Simulation summary

## orthorhombic NbNiB (Cmcm, #63), at the r2SCAN equilibrium geometry, lattice constants ordered c < a < b
HSE06 + Boltzmann transport with a constant mean free path results
remark: the same calculation in r2SCAN missed its lab check; the mean Hall coefficient's sign depends on the scattering that is assumed; so anisotropic that a polycrystal's value can lie far from the mean
ordinary low-field Hall coefficient R_H for B ∥ a at 295 K (negative for electrons): -1.02 ×10⁻¹⁰ m³/C
295 K ordinary Hall coeff. (low field, B along b, − for electrons, + for holes): 7.62 ×10⁻¹⁰ m³/C
low-field ordinary Hall coeff. (295 K, B ∥ c, n-type negative): 1.08 ×10⁻¹⁰ m³/C
low-field ordinary Hall constant at 295 K, averaged over field directions (positive if hole-like): 2.56 ×10⁻¹⁰ m³/C